DFT results

[r2SCAN+rVV10 with HSE06 band edges] cubic MgO(100) with a trigonal IrGe₄(101̄0) overlayer (remark: this method failed a lab check: a barrier's change between two metals on one substrate): Ec − EF at the interface = 3.79 eV, EF − Ev at the interface = 2.90 eV
[r²SCAN] SrBi2Nb2O9 (Cmc21): density = 7.13 g cm⁻³, signed distance to the hull of all other phases (positive above) = -18 meV per atom, energy of cohesion = 5.69 eV/atom [measured: density = 7.293 g/cm³ (orthorhombic Aurivillius, ceramic, X-ray density, XRD Rietveld refinement)]
[r2SCAN+rVV10] trigonal Ta₂N(0001)/cubic MgAu(111) interface: work of interfacial separation = 3.24 J/m^2, shortest interatomic distance across the interface = 2.61 Å, Φ(Ta₂N) − Φ(MgAu) = 0.520 eV
[r2SCAN+rVV10 with HSE06 band edges] Fm-3m BaF2(111) on F-43m InP(111)A, fit 3: valence band discontinuity ΔEv (positive if higher in BaF₂) = -5.49 eV, conduction band discontinuity ΔEc (positive if higher in BaF₂) = 1.96 eV
[r2SCAN+rVV10] bilayer with CdCl₂ on top of WTeSe: interlayer adhesion energy = 12.4 meV Å⁻², interlayer distance = 3.42 Å, interlayer dipole step = -0.0431 eV
[HSE06 + spin-orbit coupling] Al₀.₃₁₂₅Ga₀.₆₈₇₅As₀.₀₆₂₅Sb₀.₉₃₇₅/InAs heterojunction on a (110) GaSb substrate: conduction band discontinuity ΔEc (positive if higher in InAs) = -1.13 eV, valence band discontinuity ΔEv (positive if higher in Al₀.₃₁₂₅Ga₀.₆₈₇₅As₀.₀₆₂₅Sb₀.₉₃₇₅) = 0.448 eV, calculated bandgap of Al₀.₃₁₂₅Ga₀.₆₈₇₅As₀.₀₆₂₅Sb₀.₉₃₇₅ = 0.939 eV, calculated bandgap of InAs = 0.253 eV
[r2SCAN+rVV10 with HSE06 band edges] rhombohedral RbHoS₂(101̄4)/cubic InP(110) (remark: 4f levels left out): valence band discontinuity ΔEv (positive if higher in RbHoS₂) = -0.942 eV, conduction band discontinuity ΔEc (positive if higher in RbHoS₂) = 0.831 eV
[r2SCAN+rVV10] rhombohedral CdCl₂(0001)/rhombohedral MgAl₂Se₄(0001) interface: work of interfacial separation = 0.216 J/m^2, shortest interatomic distance across the interface = 3.81 Å, dipole potential step across the interface = -0.0472 eV
[r²SCAN] La₃MgBi₅ (P6₃/mcm): work of adhesion to the (001) face of MgO calculated with the r²SCAN meta-GGA = 0.28 J/m^2, r2SCAN interfacial energy with MgO(001) = 1.28 J/m^2, wetting ratio on MgO(001) (r2SCAN) = 0.30
[r2SCAN+rVV10] cubic VRh₃(110)/monoclinic Lu₂WO₆(100) interface, lattice match 2: shortest interatomic distance across the interface = 1.75 Å, dipole potential step across the interface = 0.406 eV
[HSE06 + spin-orbit coupling] Hg0.125Mg0.875S/GaAs on GaAs(110): valence band discontinuity ΔEv (positive if higher in Hg₀.₁₂₅Mg₀.₈₇₅S) = -2.09 eV, calculated bandgap of Hg₀.₁₂₅Mg₀.₈₇₅S = 3.42 eV, calculated bandgap of GaAs = 1.30 eV
[r2SCAN+rVV10 with HSE06 band edges] orthorhombic Sr₃P₄(010) with a hexagonal AlB₂(101̄2) overlayer (remark: this method failed a lab check: a barrier's change between two metals on one substrate): Ec − EF at the interface = 0.894 eV, EF − Ev at the interface = 0.607 eV
[r2SCAN+rVV10] hexagonal Ti₂GaN(0001)/cubic Au(111) interface: work of interfacial separation = 4.76 J/m^2, shortest interatomic distance across the interface = 2.78 Å, Φ(Ti₂GaN) − Φ(Au) = -0.378 eV
[r2SCAN+rVV10 with HSE06 band edges] tetragonal BaCu₂O₂(001)/monoclinic Al₂O₃(100): valence band discontinuity ΔEv (positive if higher in BaCu₂O₂) = 2.38 eV, conduction band discontinuity ΔEc (positive if higher in BaCu₂O₂) = -1.68 eV
[HSE06 + spin-orbit coupling] InP/GaP₁₋ₓSbₓ (x = 0.625) heterojunction on a (001) In₀.₈₁₂₅Al₀.₁₈₇₅P substrate: conduction band discontinuity ΔEc (positive if higher in GaP₀.₃₇₅Sb₀.₆₂₅) = 0.484 eV, valence band discontinuity ΔEv (positive if higher in InP) = -0.822 eV, calculated bandgap of InP = 1.41 eV, calculated bandgap of GaP₀.₃₇₅Sb₀.₆₂₅ = 1.07 eV
[r2SCAN+rVV10] RbY(SeO₃)₂ (Pnma): density = 4.25 g cm⁻³, signed distance to the hull of all other phases (positive above) = -32 meV per atom, energy of cohesion = 4.75 eV/atom